With HSE06@PBE, we obtain for Ge3Se2S4 [P-1] a computed energy band gap of 0.95 eV. With PBE, we obtain for ordered Ta0.5Nb0.5C [Pmmn] a volume per atom of 11.3 Å³/atom. With PBE+D3(BJ), we obtain for Sn3S5Se [P3m1] (uniaxial [0001] strain of -1.5%) a lattice parameter a of 3.698 Å, a c-axis lattice parameter of 17.21 Å, a mass density of 4.851 g/cm^3, a mean nearest-neighbor separation of 2.599 Å, a d_min(Se–first shell) of 2.683 Å and a longest Se bond length in the first coordination shell of 2.683 Å. Calculations on Ge2Si3 [C2/m] with PBEsol yield a reciprocal of the direction-averaged inverse hole effective mass of 0.165 m_0.